Computed values

Sc2MnFeGe2 (space group Ibam) by r2SCAN -> quadrupole coupling size (Mn) 15.3 MHz, highest NQR line (Mn) 4.25 MHz, field gradient Vzz (Fe) -3.48 ×10²¹ V/m², field gradient's asymmetry (Fe) 0.37, field gradient Vzz (Ge) 2.02 ×10²¹ V/m², field gradient's asymmetry (Ge) 0.28
Ba2Rh3Sn5 (space group Ibam) by r2SCAN -> states at the Fermi level per eV per atom of its element (Ba 5d) 0.46, states at the Fermi level per eV per atom of its element (Rh 4d) 0.70, states at the Fermi level per eV per atom of its element (Sn 5s) 0.041, states at the Fermi level per eV per atom of its element (Sn 5p) 0.41
Ac2MnScO6 (space group P4/mmm) by r²SCAN+U -> calculated band gap 0.00 eV
C16H11N3PtS4 (space group P-1) by r²SCAN+rVV10 -> calculated band gap 1.17 eV